{"compound": "Ti2Ni", "space_group": "I4/mmm", "method": "PBEsol+SOC", "density of electronic states g(E) within roughly 0.2 eV on either side of the Fermi level [states/eV per atom]": 0.792}
{"compound": "Ta5Pt", "space_group": "Cmmm", "method": "rMS-RPBEl", "density of electronic states g(E) within roughly 0.2 eV on either side of the Fermi level [states/eV per atom]": 0.767}
{"compound": "Y3Ru2Au (110)", "space_group": "P4/mmm", "system": "7.2 Å thick", "method": "LDA", "density of electronic states g(E) within roughly 0.2 eV on either side of the Fermi level [states/eV per atom]": 1.097}
{"compound": "La2PtPd2", "space_group": "Immm", "method": "r2SCAN", "density of electronic states g(E) within roughly 0.2 eV on either side of the Fermi level [states/eV per atom]": 0.536}
{"compound": "NbCu2 (110)", "space_group": "I4/mmm", "system": "9.6 Å thick", "method": "r2SCAN+SOC", "density of electronic states g(E) within roughly 0.2 eV on either side of the Fermi level [states/eV per atom]": 0.716}
{"compound": "FeRh3Al2 (101)", "space_group": "P4/mmm", "system": "11.2 Å thick", "method": "r2SCAN", "density of electronic states g(E) within roughly 0.2 eV on either side of the Fermi level [states/eV per atom]": 0.305, "spin polarisation near the Fermi level [%]": -30.73, "largest local magnetic moment (spin contribution) [μ_B]": 3.493}
{"compound": "Y2ScCu3", "space_group": "P4/mmm", "system": "(101) surface, 12.7 Å film", "method": "HSE06", "density of electronic states g(E) within roughly 0.2 eV on either side of the Fermi level [states/eV per atom]": 0.506}
{"compound": "LaPtGa3 (100)", "space_group": "I4mm", "system": "8.7 Å thick", "method": "PBEsol", "density of electronic states g(E) within roughly 0.2 eV on either side of the Fermi level [states/eV per atom]": 0.578}
{"compound": "ZrTaSi (100)", "space_group": "P4/nmm", "system": "3.8 Å thick", "method": "vdW-DF3-opt2", "density of electronic states g(E) within roughly 0.2 eV on either side of the Fermi level [states/eV per atom]": 1.178}
{"compound": "Y4Pd2Ag", "space_group": "R-3m", "method": "r2SCAN", "density of electronic states g(E) within roughly 0.2 eV on either side of the Fermi level [states/eV per atom]": 0.676}
{"compound": "LaCu2SnSb", "space_group": "P4/nmm", "method": "HSE06", "density of electronic states g(E) within roughly 0.2 eV on either side of the Fermi level [states/eV per atom]": 0.084}
{"compound": "Hf3Pd5 (110)", "space_group": "P4/mmm", "system": "4.8 Å thick", "method": "PBEsol", "density of electronic states g(E) within roughly 0.2 eV on either side of the Fermi level [states/eV per atom]": 0.855}
{"compound": "Zr2CrN3 (001)", "space_group": "Immm", "system": "9.3 Å thick", "method": "LDA", "density of electronic states g(E) within roughly 0.2 eV on either side of the Fermi level [states/eV per atom]": 0.347, "spin polarisation near the Fermi level [%]": 3.34, "largest local magnetic moment (spin contribution) [μ_B]": 2.786}
{"compound": "MgLaSn (100)", "space_group": "I4/mmm", "system": "9.1 Å thick", "method": "HISS", "density of electronic states g(E) within roughly 0.2 eV on either side of the Fermi level [states/eV per atom]": 0.523}
{"compound": "NbWSSe3", "space_group": "Pmn2_1", "system": "nanosheet, 3 monolayers", "method": "HSE06+D3(BJ)", "density of electronic states g(E) within roughly 0.2 eV on either side of the Fermi level [states/eV per atom]": 0.316}
{"compound": "La6AgGa (100)", "space_group": "I4/mmm", "system": "5.3 Å thick", "method": "HSE06", "density of electronic states g(E) within roughly 0.2 eV on either side of the Fermi level [states/eV per atom]": 0.910}
{"compound": "ZrAg4 (001)", "space_group": "Immm", "system": "14.5 Å thick", "method": "HSE06", "density of electronic states g(E) within roughly 0.2 eV on either side of the Fermi level [states/eV per atom]": 0.402}
{"compound": "Zr3Au", "space_group": "P4/mmm", "system": "(110) surface, 6.8 Å film", "method": "MS-B86bl", "density of electronic states g(E) within roughly 0.2 eV on either side of the Fermi level [states/eV per atom]": 1.371}
{"compound": "BaSr2Cu (11-20)", "space_group": "R-3m", "system": "6.5 Å thick", "method": "MS1", "density of electronic states g(E) within roughly 0.2 eV on either side of the Fermi level [states/eV per atom]": 1.476}
{"compound": "Mg4AgCu (100)", "space_group": "I422", "system": "9.7 Å thick", "method": "LDA", "remark": "doubtful", "density of electronic states g(E) within roughly 0.2 eV on either side of the Fermi level [states/eV per atom]": 0.404}
{"compound": "AgAl", "space_group": "P2_1/m", "method": "r2SCAN-L", "density of electronic states g(E) within roughly 0.2 eV on either side of the Fermi level [states/eV per atom]": 0.237}
{"compound": "IrSnSe4", "space_group": "C2/m", "method": "v2-sregTM", "density of electronic states g(E) within roughly 0.2 eV on either side of the Fermi level [states/eV per atom]": 0.635}
{"compound": "TaMoS3Se", "space_group": "Cm", "system": "nanosheet, 1 monolayer", "method": "r2SCAN", "density of electronic states g(E) within roughly 0.2 eV on either side of the Fermi level [states/eV per atom]": 0.473}
{"compound": "Ti7Nb3 (110)", "space_group": "C2/m", "system": "13.0 Å thick", "method": "BEEF-vdW", "density of electronic states g(E) within roughly 0.2 eV on either side of the Fermi level [states/eV per atom]": 1.526}